Calculated properties

When a (010)-oriented surface of orthorhombic Ni$_{2}$GeSi [#26] (5.7 Å film) is calculated with PBE, the mean nearest-neighbour (NN) spacing is 2.283 angstrom, the geometric slab thickness excluding atomic radii is 4.181 angstrom and the shortest nearest-neighbor distance is 2.240 angstrom.
When Pb replacing Ga in gallium(III) phosphide (GaP) (1 in 16) is calculated with r²SCAN (remark: doubtful: it includes the strain energy of another functional's geometry), the ΔE$_{sub}$ is 2.5 eV.
When cubic In$_{4}$PN$_{3}$ [#215] is calculated with PBE, the atomic volume is 18 Å3/atom.
We ran PET-OMat-S (machine-learned potential) on the (110) surface of zircon-type LuVO4 [I41/amd] (9.9 Å film) and found that its surface energy σ is 0.8 J m⁻².
When tetragonal aluminium arsenate (AlAsO$_{4}$) [#82] is calculated with LDA (remark: doubtful), the direction-averaged hole mass m$_{h}$ (harmonic mean) is 8.003 m_0.
We ran r²SCAN on a thin (0001)-oriented layer of calcium magnesium antimonide (CaMg$_{2}$Sb$_{2}$) (about 8 Å thick, with Pb for the outermost Mg) and found that its electron affinity χ is 3.1 eV.
When a (100)-oriented surface of tetragonal zirconium dioxide (ZrO$_{2}$) [#137] (21.7 Å film) is calculated with HSE06@PBE, the electron affinity χ is 1.6 eV. Experiment gives ZrO2 (phase not stated) an electron affinity of 2.5 eV.
When a (101)-oriented surface of tetragonal dimanganese boride (Mn$_{2}$B) [#140] (8.0 Å film) is calculated with r²SCAN (remark: doubtful), the work function is 4.5 eV.